Calculated properties

orthorhombic Mg2Zn5Te7 (magnesium zinc telluride) (Imm2, #44), Vac_Te^{×} (site 4 of 4), cell size N_atoms = 28
functional: r2SCAN meta-GGA
average outward movement of the atoms coordinating the defect site: -0.065 Å
max. displacement of host atoms: 1.091 Å

NbMoW6 (Pmmm)
functional: DFT (PBEsol)
average volume per atom: 15.8 Å³ per atom

monoclinic bismuth oxyselenide (Bi2O2Se) (C2/c, #15), (001) slab, 8.6-Å-thick slab
functional: DFT-LDA
ionisation energy: 6.12 eV
experiment: Bi2O2Se (I4/mmm): ionisation energy 5.1 eV (n-type, valence band level)

monoclinic CsKLiSb (cesium potassium lithium antimonide) (P21/m, #11)
functional: AM05
remark: doubtful: it includes the strain energy of another functional's geometry
formation energy from the elements: -0.44 eV per atom

MgO2 (Pa-3), (110) surface, 5.1 Å film
functional: DFT (PBEsol)
surface formation energy: 1.89 J/m²

rhombohedral Pd3SbO8 (R-3m, #166)
functional: DFT-LDA
DOS near E_F (about ±0.4 eV): 0.503 states/eV per atom

BaCuMnSe3 (Cmcm), (110) surface, 11.4 Å film
functional: r2SCAN meta-GGA
computed band gap: 0.00 eV

tetragonal Fe7PtNi6 intermetallic (P4/mmm, #123)
functional: MACE-MPA-0 (machine-learned potential)
formation energy from the elements: -0.05 eV per atom

monoclinic N5S5Cl (C2/c, #15), C_N (site 1 of 3), 1 out of 20
functional: rVV10
substitution energy E_sub: 1.91 eV

HgPF6Br (P1)
functional: rVV10
formation energy from the elements: -2.10 eV per atom

Hf3GaN (Cmcm), (110) surface, 12.7 Å film
functional: HISS
remark: doubtful: it includes the strain energy of another functional's geometry
surface formation energy: 2.41 J/m²

monoclinic TiMoSi4 (titanium molybdenum silicide) (C2/m, #12), (001) slab, 21.2-Å-thick slab
functional: HSE03
computed band gap: 0.00 eV

orthorhombic CaSn2O3 (calcium tin oxide) (Pnma, #62), nanosheet, 1 ML
functional: DFT-LDA
electron affinity: 3.02 eV

tetragonal ErCu2Si2 (erbium copper silicide) (I4/mmm, #139)
functional: SOGGA
DOS near E_F (about ±0.2 eV): 2.257 states/eV per atom
spin polarization around the Fermi energy: -88.25 %
largest on-site spin moment: 2.521 Bohr magnetons

(11-20)-oriented rhombohedral ordered Mg0.2Cd0.8S0.6Se0.4 surface (R3m, #160), 6.3-Å-thick slab
functional: HSE06 hybrid DFT
computed band gap: 2.72 eV

(111)-oriented L12 MnPd3 surface, 4.4-Å-thick slab
functional: HSE06 hybrid DFT
workfunction: 4.83 eV